Simulation summary

formula  space group  case  functional  result
intermetallic LaPd2Sn2  C2/m, #12  -  v2-sregTM  D(E) averaged from about 0.2 eV below to about 0.2 eV above E_F 0.528 states/eV per atom
intermetallic Ta4Ir (100) surface  I4/m, #87  10.7 Å slab  r2SCAN  mean nearest-neighbour distance 2.730 Å; film thickness (nucleus to nucleus) 9.776 Å; minimum distance between any two atoms 2.672 Å